Computed values

When CN on γ-phase TiAl(110) with Al termination (lateral cell area: 1.37 nm²) is calculated with optB88-vdW//rev-vdW-DF2 (remark: not checked against measurements; the surface itself rearranges; at best metastable in rev-vdW-DF2; may be far too high, as forms that rebuild the surface were set aside), the coverage-dependent average formation energy per adsorbate, θ = 14.6 nm⁻², relative to CH$_4$, NH$_3$ and H$_2$ in the gas phase is 1.38 eV.
We ran rev-vdW-DF2 on an ordered monolayer of the phosphonic acid C12H11O3P (R-PO(OH)2 → RPO3H* + ½ H2, R = biphenyl-4-yl) on adsorbate-free Mo(110) surface (grafting density 4.77 molecules/nm², 2 per simulation cell) (remark: not checked against measurements) and found that its reaction energy per molecule relative to the uncoated surface and gas-phase molecules (negative = favorable) is -3.61 eV, its grafting energy per unit area from the vapour onto the ungrafted surface (negative = favourable) is -17.2 eV/nm² and its Φ$_{bare}$ is 4.83 eV.
When the etch step (*Si)GeCl3 + H(g) → *Si• + GeHCl3(g) (H• breaking the last Ge-Si back bond, from the Ge side) on Si(111) with one H bonded to every outermost Si atom (A = 1.15 nm² per surface cell) is calculated with rev-vdW-DF2//r²SCAN+rVV10 (remark: r2SCAN+rVV10 missed its lab check on barriers; its electronic state is in doubt; semilocal DFT tends to lower or remove radicals' barriers; the saddle covers only a later part of the step; the saddle covers only part of the step), the reverse barrier from the adsorbed products is 0.44 eV.
When AlH(CH$_3$)$_2$ + Al(C$_2$H$_5$)$_3$ → Al(C$_2$H$_5$)(CH$_3$)$_2$ + AlH(C$_2$H$_5$)$_2$ (gas-phase ligand exchange) is calculated with ωB97M-V//ωB97X-D3(BJ) (remark: not checked against measurements; no saddle was found, and the real rate may be far lower), the upper limit to log10 of the reaction efficiency k/k$_{coll}$ at 100 °C (high-pressure limit) is -0.1, the upper limit to log10 of the reaction efficiency k/k$_{coll}$ at 200 °C (high-pressure limit) is -0.1, the upper limit to log10 of the reaction efficiency k/k$_{coll}$ at 300 °C (high-pressure limit) is -0.1 and the upper limit to log10 of the reaction efficiency k/k$_{coll}$ at 400 °C (high-pressure limit) is -0.1.
When an O atom (bonded to 2 In and 2 Ga; 2.66 Å from the defect) at interstitial H (charge -1; as H on metal; nearest metals Ga at 1.8 Å, In at 2.0 Å, Ga at 2.9 Å, In at 2.9 Å and In at 3.0 Å) in amorphous InGaZnO4 is calculated with LAK on r²SCAN geometries (remark: such values missed their lab check; a learned potential made the glass; usually not the lowest form at this charge), the ¹⁷O QCC (C_Q) is 3.14 MHz.
We ran r²SCAN+rVV10 on a 5-atom Sb cluster on monolayer MoS2 (unreacted with the surface) (remark: this method missed its lab check) and found that its energy of the heaped or upright form less the flat-lying form is -0.91 eV.
When the reaction GaCl(g) + H* → GaHCl* (insertion in a surface bond) at a surface Ga atom on H-passivated GaN(0001) (0.75 ML H coverage, 1.05 nm² surface cell) is calculated with transition-state theory on RPBE//r²SCAN+rVV10 (remark: not checked against measurements), the log10 of the reaction rate per free site in s⁻¹ from the gas at 1 Torr and 700 °C is -2.4, the log10 of the reaction rate per free site in s⁻¹ from the gas at 1 Torr and 900 °C is -1.6, the log10 of the reaction rate per free site in s⁻¹ from the gas at 1 Torr and 1100 °C is -1.0, the log10 k (s⁻¹) for barrier crossing from the adsorbed state, 700 °C is 4.3, the log10 k (s⁻¹) for barrier crossing from the adsorbed state, 900 °C is 5.8 and the log10 k (s⁻¹) for barrier crossing from the adsorbed state, 1100 °C is 6.9.
When the decomposition of surface-bound CHCHCHCHCH to surface-bound CHCHCHCHC and hydrogen adatom on Rh(111) is calculated with optB88-vdW//rev-vdW-DF2 (remark: the same calculation in rev-vdW-DF2 missed its lab check), the forward activation barrier from the adsorbed reactant is 0.38 eV.
We ran rev-vdW-DF2 on solid Cu4(C9H18N3)2(hmds)2 (C9H18N3 has SMILES CCN(CC)C(=[N-])N1CCCC1) (molecular crystal, space group P-1, 1 formula unit per primitive cell) (remark: this method missed its lab check on differences between like compounds; this functional's sublimation energies depend on the pseudopotentials) and found that its static sublimation energy without vibrational contributions is 227.9 kJ/mol, its ΔH$_{sub}$(298 K) estimated as ΔE$_{static}$ − 2RT is 222.9 kJ/mol, its intermolecular cohesive energy (molecules fixed in their crystal conformation) is 238.5 kJ/mol and its conformational energy change from the in-crystal to the relaxed gas-phase geometry is -10.7 kJ/mol.
When an O atom (bonded to 1 Ga and 2 Zn; 2.49 Å from the defect) at interstitial H (charge +1; as a hydroxyl; nearest metals Zn at 2.4 Å, In at 2.7 Å, Ga at 2.8 Å, In at 2.8 Å and Zn at 3.0 Å) in amorphous mixed oxide of indium, gallium and zinc in the atomic proportions 5:1:3 is calculated with HSE06 on r²SCAN geometries (remark: such values missed their lab check; a learned potential made the glass), the ¹⁷O QCC (C_Q) is 4.69 MHz.
We ran B2GP-PLYP-D3(BJ)//ωB97X-D3(BJ) on the gas-phase dissociative ionization e⁻ + Sn(OH)(dmamp) → Sn(dmamp)⁺ + OH + 2 e⁻ (dmamp: 1-dimethylamino-2-methyl-2-propoxo) (remark: not checked against measurements) and found that its 0 K thermochemical threshold energy is 9.41 eV.
When the reaction LaI* + F* + SiI4(g) → LaI2* + SiFI3(g) at a top La atom (originally bonded to 9 F) on LaF$_3$ (0001) (A = 1.33 nm² per surface cell) is calculated with r²SCAN+rVV10 (remark: not checked against measurements), the ΔE$_{rxn}$ for the ligand-uptake step is -0.70 eV.
We ran LAK on r²SCAN geometries on InP (F-43m) with S on 6.25% of the P sites (1.2×10²¹ cm⁻³) (periodic array of neutral dopants, at the undoped r2SCAN+rVV10 lattice, no spin-orbit coupling) (remark: not checked against measurements) and found that its M$_{rms}$·V$_{cell}$ for dopant scattering of electrons (q = 1.07 Å⁻¹, states 0.81 eV from E$_c$) is 58 eV Å³.
When Sb on Si's site in beta-Si3N4 (P63/m) (net spin 1 μB at charge 0 and 0 μB at charge -1, in a metastable form at charge -1) is calculated with r2SCAN (remark: one charge is never the lowest (negative U); such energies were too low in their lab check), the vertical emission energy for radiative capture of an electron by the defect in charge state 0 is 0.88 eV, the vertical photoionization energy for electron emission from charge state -1 is 3.08 eV, the classical (Franck-Condon) emission energy for radiative hole capture at charge -1 is 1.90 eV and the vertical absorption energy for exciting a valence band electron to the defect at charge 0 is 4.10 eV.
When the reaction Ru(tmm)(CO)3 → C7H5O3Ru* + H* (by C-H scission; Ru(tmm)(CO)3 = tricarbonyl(trimethylenemethane)ruthenium) at a full inhibitor layer of iodoethane (bound by EtI → C2H4* + I* + ½ H2; 2.5 per nm²) on Ru(0001) (clean surface) (1.57 nm² supercell, gas pressure 10 Pa) is calculated with transition-state theory on r²SCAN+rVV10 (remark: not checked against measurements; an unconfirmed saddle; assumes that the H is carried off; with estimated vibrations), the base-10 logarithm of the per-site net rate in s⁻¹ at 150 °C, assuming no competing reactions is -8.1, the base-10 logarithm of the per-site net rate in s⁻¹ at 250 °C, assuming no competing reactions is -6.8 and the base-10 logarithm of the per-site net rate in s⁻¹ at 350 °C, assuming no competing reactions is -5.9.
When the reaction HCl* → Cl* + H* on Mo/Si-terminated tetragonal MoSi2(110) is calculated with rev-vdW-DF2 (remark: this method missed its lab check; the saddle is mainly another motion than the bond's breaking), the forward activation barrier from the adsorbed reactant is 0.03 eV and the E$_{TS}$ − E(gas-phase reactant) is -0.48 eV.
When gaseous N(OH) (name: hydroxonitrogen) is calculated with ωB97M-V//ωB97X-D3(BJ) (remark: not checked against measurements), the vertical ionization energy is 10.43 eV and the AIE is 9.74 eV.
We ran LDA on polar orthorhombic (Pca21) ZrO2 with Sc on 12.5% of the cation sites and F on 6.25% of the anion sites (stress-free, one quasi-random Zr28Sc4O60F4 cell, uniform polarization reversal with the polar and spacer layers swapping roles) (remark: not checked against measurements) and found that its ferroelectric switching barrier is 77.4 meV per formula unit, its E$_{reversed}$ − E$_{initial}$ (dopants fixed in place) is 60.9 meV per formula unit and its half the switched polarization along c is 52.5 μC/cm2.
When the reaction O-H* + MoCl5 → O-MoCl4* + HCl at a full inhibitor layer of benzotriazole (bound by benzotriazole + OH* → C6H4N3* + H2O; 2.1 per nm²), less one molecule per cell, on amorphous SiO$_2$ with 4.1 OH/nm² (1.45 nm² supercell, gas pressure 10 Pa) is calculated with transition-state theory on r²SCAN+rVV10 (remark: not checked against measurements; one patch of a glass that a learned potential made; the reference layer relaxed to a lower form; the slab has a lower form; with estimated vibrations), the activation energy for reaction out of the adsorbed state from the Arrhenius equation at 400 °C is 0.84 eV, the log10 of the attempt frequency for reaction from the adsorbed state in s⁻¹ at 400 °C is 13.2, the log10(k/s⁻¹) from the adsorbed state at 400 °C is 6.9, the log k$_b$ (base 10, backward reaction, s⁻¹) at 400 °C is 10.7, the E$_A$ (Arrhenius) for volatile product desorption at 400 °C is 0.20 eV and the log10 of the frequency factor for desorption of the gaseous product in s⁻¹ at 400 °C is 14.3.
We ran r²SCAN+rVV10 on perovskite SrTiO3 with 4 Ca for Sr in 8 formula units (one quasi-random cell, (110) film at 0% biaxial strain, space group Pm, pseudocubic axes a ≤ b) (remark: not checked against measurements; the perovskite cell's tilts and polarity may come from its cation order; for one orientation of the dopants) and found that its average cation–anion–cation bond angle between linked octahedra is 161.1 degrees and its greatest deviation of any interaxial angle from 90° is 0.1 degrees.
When Al(CH$_3$)$_2$ClF* → Al(CH$_3$)$_2$Cl* + F* on the Al-terminated RuAl(100) surface is calculated with rev-vdW-DF2 (remark: this method missed its lab check), the forward activation barrier from the adsorbed reactant is 0.51 eV.
We ran r²SCAN with a full core hole on an O atom (of a hydroxyl; neighbours Zn at 1.94 Å (which has 5 O), In at 2.11 Å (5 O); H at 1.017 Å; 1.02 Å from the defect) at interstitial H (charge +1; as a hydroxyl; nearest metals Zn at 2.3 Å, In at 2.4 Å, Ga at 2.5 Å, Zn at 2.7 Å and In at 3.0 Å) in amorphous In-Ga-Zn oxide (In:Ga:Zn = 4:2:3) (1 eV broadening, energy scale calibrated to ZnO's measured peak) (remark: such values missed their lab check; a learned potential made the glass; includes a lasting rearrangement of the glass) and found that its O K-edge XANES onset energy at σ = 0.25 Mb is 533.13 eV, its normalized first moment of the O K-edge XAS spectrum over 528–548 eV is 539.61 eV, its energy position of peak 1 of 3 in the O K-edge X-ray absorption near-edge structure is 535.0 eV, its E$_{peak}$ (O K-edge XAS, 2nd of 3 peaks) is 537.4 eV and its position of the 3rd of 3 oxygen K-edge X-ray absorption peaks is 540.2 eV.
When an aluminum antisite on the nitrogen site in wurtzite AlN (P6$_3$mc) (charge 0, spin 1, about C3v symmetry, nucleus: Al with 4 Al at 2.29 to 2.33 Å, part of the defect and with the most spin) is calculated with r²SCAN on HSE06 geometries, the ²⁷Al nuclear quadrupole coupling constant (NQCC) is -26.0 MHz and the ∫(ρ↑ − ρ↓) dV over the atom's Voronoi cell is 0.767 electrons.
We ran PBE0-D3(BJ)/SMD//B3LYP-D4 with no outer waters on the aqueous conversion of [CoF6]³⁻ (octahedral, singlet) to [CoF6]³⁻ (octahedral, quintet) (remark: not checked against measurements; a species may have a lower form) and found that its standard Gibbs energy change at 25 °C is -51.8 kJ/mol.